Calculations on a surface Ga atom (bonded to 4 O; 0.7 Å below the adsorbate-free surface's top heavy atom) beside reacted AsH3 (split into AsH2 (on Ga) and H (on O)) on clean β-Ga₂O₃(010) surface (at a coverage of 0.73/nm²) with r2SCAN+rVV10 (remark: the surface is metastable, as it has a lower form; other products may be lower) yield a smallest bond length d(Ga–O) of 1.80 Å and a largest bond length d(Ga–O) of 2.10 Å.